First-principles data

compound, symmetry, case, theory, remark, result
orthorhombic Bi2CdBa2, Cmc21, -, HSE12s, -, theoretical minimum direct energy gap 0.456 eV; orientationally averaged effective hole mass (harmonic average) 0.165 mₑ
hexagonal Zn3V, P63/mmc, -, DFT-HSE06, doubtful: it includes the strain energy of another functional's geometry, formation energy from the elements -0.03 eV/atom
tetragonal RuWVTa, P4mm, -4.5% uniaxial strain parallel to [110], DFT-r2SCAN, -, cell length a 3.077 Å; unit-cell edge length c 6.324 Å; mass per unit volume 14.37 g cm⁻³; mean nearest-neighbour distance 2.595 Å; distance from tungsten to the closest atom in its first coordination shell 2.561 Å; maximum first-shell bond length around tungsten 3.310 Å
monoclinic TaSc2LiO6, P21/c, -, DFT (LDA), doubtful, orientationally averaged effective hole mass (harmonic average) 2.292 mₑ